Within rev-vdW-DF2, hexafluoroacetylacetone (enol) adsorbed on bare TiN(100) (adsorbed without dissociation, 0.86/nm²) (remark: at best metastable, as a reacted form is lower in r2SCAN+rVV10) is found to have a length of the shortest adsorbate-to-surface O-Ti bond of 2.02 Å.